Compound, Symmetry, Case, Method, Formation energy per atom [eV per atom], expt.
MnO₆Ti₃, "I4₁/amd, no. 141", -, r2SCAN, -2.95, -
La3GeC, Pnma, -, r2SCAN, -0.52, -
Ir₉La₄Si₂, "P3̄m1, no. 164", -, r2SCAN+rVV10, -0.85, -
NaBaSr2GaSbAsTe2, P21/c, -, r2SCAN+rVV10, -1.33, -
CaO₁₂W₆, "R3̄, no. 148", -, r2SCAN, -2.16, -
Nb₂O₄Sr, "Pbcm, no. 57", -, r2SCAN, -2.87, -
Si3As2H6, I-43m, -, r2SCAN, -0.02, -
I₂Mg₃Te₂, "R3̄m, no. 166", -, r2SCAN, -1.09, -
Lu3TaO7, C2221, no spin, r2SCANh, -3.69, -
rhombohedral Sb₂Te₃, "R3̄m, no. 166", -, r2SCAN+D4, -0.13, "formation enthalpy = -56.5 kJ/mol (rhombohedral, 298 K)"
MgCdZn2S4, Pmm2, -, r2SCAN, -1.09, -
NiTe₂Zr, "P3̄m1, no. 164", -, r2SCAN, -0.63, -
BeSiTi, "P6₃/mmc, no. 194", -, r2SCAN, -0.55, -
Mn₃Ni₃O₁₆V₄, "R32, no. 155", -, r2SCAN+U, -2.08, -
LiMnPd₂, "Fm3̄m, no. 225", -, r2SCAN, -0.48, -
Pd6Ge2Te, P-62m, -, r2SCAN+rVV10, -0.44, -
ClGaS₄Zn₃, "Cmc2₁, no. 36", -, r2SCAN+rVV10, -0.99, -
ordered LiAlSe₀.₅S₁.₅, "C2, no. 5", -, r2SCAN, -1.42, -
RhRu, "Pmma, no. 51", -, r2SCAN, 0.03, -
Ca3SbN, P63/mmc, no spin, r2SCAN, -1.28, -
Mg5N3, Cmcm, -, r2SCAN+rVV10, -0.78, -
Ag2MnTeO6, P-31c, -, HSE06+D3, -0.94, -
Bi₃FeO₁₂Sr₂, "P3̄1m, no. 162", -, HSE06, -1.32, -
AsRh₂Th, "Pnma, no. 62", -, r2SCAN+rVV10, -1.00, -